Calculated properties

Q: What does r2SCAN on HSE06 geometries give for Al on Hf's site next to W on Hf's site in monoclinic HfO2 [P21/c] (charge -1, spin 1, about C1 symmetry, nucleus: Hf with 7 O at 2.02 to 2.32 Å, 3.35 Å from the atom with the most spin) (remark: hardly checked against measurements for such a metal; the isotropic part lacks core polarization)?
A: The ¹⁷⁷Hf isotropic hyperfine parameter a_iso is 5.83 MHz and the ¹⁷⁷Hf anisotropic hyperfine parameter b (A∥ = a + 2b) is -0.17 MHz.